{"compound": "fluorinated monoclinic HfO2(-111), with 18.3 F per nm²", "system": "surface F atom (bonded to Hf, and to Hf of the adsorbate; 0.4 Å above the adsorbate-free surface's top heavy atom) beside intact adsorbed Hf(NEtMe)4, coverage 0.76 per nm²", "method": "r2SCAN ΔSCF on r2SCAN+rVV10 geometries", "remark": "its lab check passed, but had no case like this; the surface is metastable, as it has a lower form; a bond of the surface opens", "core-level F 1s binding energy (from the vacuum level of the adsorbate-free surface, calibrated to one measured line) [eV]": 692.01}